Computed values

- tetragonal AgNiSc2 (space group P4/mmm): RPA@PBEsol (remark: doubtful: it includes the strain energy of another functional's geometry) E_form -0.38 eV/atom
- monoclinic AlIn3Sb4 (space group P2/m), +2.4% shear strain between [100] and [010]: HSE06 hybrid DFT calculated E_gap 0.00 eV
- Y3AlO6 (space group R3), at 9 GPa: r2SCAN meta-GGA average volume per atom 11.9 A^3/atom
- rhombohedral Ag4SSe (space group R-3m): MACE-MPA-0 (machine-learned potential) average volume per atom 20.6 A^3/atom
- orthorhombic Au2GeO4Sr (space group I222), -2% uniaxial strain along [010]: r2SCAN meta-GGA average volume per atom 16.2 A^3/atom
- Cs3Cl2Br (space group P-6m2), +0.8% uniaxial strain along [0001]: GGA-PBEsol average volume per atom 42.6 A^3/atom
- tetragonal CoFe3NiPd (space group P4mm): GGA-PBEsol average volume per atom 11.8 A^3/atom
- ScHI2 (space group R3m), +3% shear strain between [1-100] and [0001]: r²SCAN+D3(BJ) (remark: doubtful: the result may have an error that comes from the set-up or the analysis) me* 1.06 m_e